According to GGA-PBE, P substituting for N in Hf2ZrCN (space group R3m) (1 in 7) has a lattice constant a of 3.314 Å, a lattice constant c of 23.73 Å, a mean distance from the doped site to its 6 nearest neighbours of 2.463 Å and a change in volume per atom of 2.519 %. At the r²SCAN level, Ge substituting for Ga (site 1 of 2) in Ga4AlSb5 (space group Imm2) (25% Ge) shows a lattice constant a of 4.366 Å, a lattice constant b of 21.95 Å, a lattice constant c of 6.196 Å, a mean distance from the doped site to its 4 nearest neighbours of 2.733 Å and a change in volume per atom of 2.240 %. At the LDA level, In4GaAlN6 (indium gallium aluminum nitride) (space group No. 156) shows a lattice constant a of 3.365 Å and a lattice constant c of 16.54 Å. According to GGA-PBE, Hg at the Al position (Hg(Al)) in Cu2InAlO4 (copper indium aluminum oxide) (space group No. 2) (1 out of 4) has a lattice constant a of 3.218 Å, a lattice constant b of 5.533 Å, a lattice constant c of 6.066 Å, a mean distance from the doped site to its 6 nearest neighbours of 2.413 Å and a change in volume per atom of 5.070 %. According to r²SCAN, P at the Ge position (P(Ge)) (site 3 of 7) in Ge7Si (space group No. 160) (1 out of 28) has a lattice constant a of 3.997 Å, a lattice constant c of 39.04 Å, a mean distance from the doped site to its 4 nearest neighbours of 2.429 Å and a change in volume per atom of 0.364 %. At the GGA-PBEsol level, AlB4N3P2 (space group No. 8) shows a lattice constant a of 10.29 Å, a lattice constant b of 2.739 Å and a lattice constant c of 7.479 Å. According to GGA-PBEsol, Si at the Al position (Si(Al)) in intermetallic Ag2Cu2Al (space group No. 160) (14.3% Si doping) has a lattice constant a of 2.780 Å, a lattice constant c of 32.06 Å, a mean distance from the doped site to its 12 nearest neighbours of 2.701 Å and a change in volume per atom of -0.361 %. According to GGA-PBE, YScInN3 (yttrium scandium indium nitride) (space group No. 44) ((100) biaxial strain, ε∥ = -1%) has a lattice constant a of 3.311 Å, a lattice constant b of 3.359 Å and a lattice constant c of 14.03 Å. At the GGA-PBEsol level, Hf2CO (space group R-3m) shows a lattice constant a of 3.230 Å, a lattice constant c of 15.90 Å, a density of 13.35 g/cm³, a mean distance to the nearest neighbour of 2.258 Å and a shortest distance between two atoms of 2.227 Å. According to rev-vdW-DF2, SnGeSb4Te8 (space group No. 8) has a lattice constant a of 27.79 Å, a lattice constant b of 4.321 Å, a lattice constant c of 7.495 Å, a density of 6.298 g/cm³, a mean distance to the nearest neighbour of 3.000 Å and a β of the conventional cell of 95.25 °. According to PBE+D3(BJ), Sc at the Hf position (Sc(Hf)) in HfS3 (hafnium sulfide) (space group No. 11) (doped at 1 in 8, biaxially strained by +1.5% in the (001) plane) has a lattice constant a of 5.121 Å, a lattice constant b of 3.626 Å, a lattice constant c of 8.793 Å, a mean distance from the doped site to its 8 nearest neighbours of 2.653 Å and a change in volume per atom of -0.143 %. At the GGA-PBE level, As substituting for Ge (next to 2 Ge and 2 Si) in SiGe (space group Pmma) (1 in 16) shows a lattice constant a of 3.998 Å, a lattice constant b of 3.966 Å, a lattice constant c of 11.16 Å, a mean distance from the doped site to its 4 nearest neighbours of 2.495 Å and a change in volume per atom of 0.120 %. At the GGA-PBEsol level, As at the N position (As(N)) (site 4 of 4) in In3Al2GaN6 (indium aluminum gallium nitride) (space group No. 8) (1 out of 24) shows a lattice constant a of 5.795 Å, a lattice constant b of 10.03 Å, a lattice constant c of 5.873 Å, a mean distance from the doped site to its 4 nearest neighbours of 2.379 Å and a change in volume per atom of 2.981 %. At the GGA-PBEsol level, W at the Mo position (W(Mo)) in intermetallic MoNi (space group No. 123) (6.25% W doping, +1.6% biaxial strain in the (001) plane) shows a lattice constant a of 2.649 Å, a lattice constant c of 3.675 Å, a mean distance from the doped site to its 12 nearest neighbours of 2.631 Å and a change in volume per atom of -0.035 %. According to PBE+D3(BJ), InGa3S4 (indium gallium sulfide) (space group No. 156) has a lattice constant a of 3.655 Å and a lattice constant c of 15.60 Å. According to r²SCAN+D3(BJ), W2MoReSe8 (tungsten molybdenum rhenium selenide) (space group No. 25) has a lattice constant a of 3.283 Å, a lattice constant b of 13.05 Å and a lattice constant c of 5.728 Å.